## Cu2YLiO4 (P4/mmm)
r²SCAN results
magnetic moment per atom: 0.00 μB per atom